Simulation summary

* F on O's site in amorphous In-Ga-Zn oxide (In:Ga:Zn = 3:2:1), charge +1, as a fluoride ion, with F bonded to Ga at 1.97 Å, In at 2.20 Å, Zn at 2.30 Å, Zn at 2.40 Å: r2SCAN (remark: a learned potential made the glass) harmonic wavenumber of the highest localised defect vibration (host immobilised) 381 cm⁻¹, Bader partial charge on that fluorine -0.80 e
* Mo2N (I41/amd), randomly placed H atoms on N sites, 3.1 per 100 lattice sites, or 9% of the N sites, atoms at rest, averaged over directions: PBEsol + Kubo-Greenwood (remark: not checked against measurements; may be somewhat high, as the method gives the perfect crystal a resistivity too; the perfect host distorts too; even the perfect host changes shape in PBEsol, so it may not keep this structure) residual (zero-temperature) resistivity 46.2 μΩ-cm, residual electrical resistivity normalized by defect concentration 15 μΩ cm per % of sites